{"compound": "costibite (CoSbS)", "system": "-2% equibiaxial strain in (100)", "method": "PBEsol", "d_max from Sb to its first coordination shell [angstrom]": 2.524, "strain perpendicular to the (100) plane [%]": 1.551}
{"compound": "Ta3Nb4N7", "space_group": "No. 12", "system": "pressure: 6 GPa", "method": "r2SCAN", "D(E) averaged from about 0.4 eV below to about 0.4 eV above EF [states/eV per atom]": 0.361}
{"compound": "MgAl2HfO6", "space_group": "No. 123", "system": "pressure: 6 GPa", "method": "mBJ", "directionally averaged hole effective mass (harmonic mean) [m₀]": 1.874}
{"compound": "ordered Cd0.5Hg0.5Se", "space_group": "No. 115", "method": "r2SCAN", "remark": "doubtful: it includes the strain energy of another functional's geometry", "energy difference ΔE with respect to the P3m1 phase [meV per atom]": -0.76}